DFT results

CsCaI3 (Cmcm), I-site Br (Br_I) (5-fold site), site fraction 1/18 by PBEsol -> calculated maximum gap around the Fermi energy 3.379 eV, calculated E_gap (HOMO-LUMO) 3.379 eV